With PBEsol, we obtain for Sr2MnO4 (I4/mmm) (+2% uniaxial strain along [110]) a hole effective mass (harmonic mean over directions) of 1.969 m0, a highest spin moment of any atom of 2.549 μB, an E$_{strain}$ of 3.248 meV/atom and a stress along the uniaxial loading direction (positive for tension) of 4.296 GPa. As measured, unstrained Sr2MnO4 (K2NiF4 type, I4/mmm) has an ordered moment of 2.42 μB (for Mn, along c, neutron diffraction).
With PBE+D3(BJ), we obtain for triclinic HfTiBr$_5$Cl$_3$ (P1, No. 1) (+3% biaxial strain in the (001) plane, other dimensions held) (remark: doubtful) a hole effective mass (harmonic mean over directions) of 1.810 m0.
Calculations on monoclinic Li$_2$ScYS$_4$ (C2/m, No. 12) with r2SCAN yield a hole effective mass (harmonic mean over directions) of 0.829 m0.
With revPBE+D3(BJ), we obtain for monoclinic sodium carbonate (C2/m, No. 12) (remark: doubtful) a hole effective mass (harmonic mean over directions) of 3.024 m0.